Calculated properties

r2SCAN meta-GGA run on cubic MgFe3C (Pm-3m) finished: total magnetic moment per atom = 1.4 μB/atom
DFT-LDA run on monoclinic VHf2SeS5 (Cm) (remark: doubtful: it includes the strain energy of another functional's geometry) finished: formation energy referenced to the P-31m phases of VHf2Se6 and VHf2S6 = 4.676 meV atom⁻¹